First-principles data

r²SCAN predicts that Tb2GeTaN5 (Cmc21) has a m_e* along a of 0.19 mₑ, a m_e*[001] of 0.71 mₑ and an electron effective mass along [010] of 1.0 mₑ.
r²SCAN gives Y₂HfPt₄Ga₃ (P-4m2) a plasma frequency ω_p of 3.11 eV, a √⟨v_F²⟩ of 3.32 ×10⁵ m/s, a ρ_0 × λ of 18.8 ×10⁻¹⁶ Ω m², an ω_p,min of 2.04 eV, a ħω_p (max) of 3.52 eV and a ρλ product along the best axis of 14.8 ×10⁻¹⁶ Ω m².
r²SCAN gives RhTi₃Te₆ (R-3) (remark: metallic, and in good metals electrons carry most of the heat) a ratio of bulk to shear moduli (K/G) of 1.49, a longitudinal wave velocity of 4.00 km/s, a v_t of 2.38 km/s, a Debye-averaged speed of sound of 2.64 km/s, a characteristic Debye temperature Θ of 270 K and a lower limit of lattice thermal conductivity of 0.58 W/m-K.
r²SCAN predicts that Lu₆Co₂Ga (Immm) has a Lu 5d orbital occupancy per atom of 2.1, a Lu 5d-band center vs. E_F (occupied states) of -1.70 eV, a Lu 4f orbital occupancy per atom of 14, a Lu 4f-band center vs. E_F (occupied states) of -4.75 eV, a Co 3d orbital occupancy per atom of 8.0 and a Co 3d-band center vs. E_F (occupied states) of -1.60 eV.